{"compound": "ZrMgNa2Se4", "space_group": "P2/m", "method": "r²SCAN+D3(BJ)", "remark": "doubtful: it includes the strain energy of another functional's geometry", "formation energy per atom [eV per atom]": -1.5}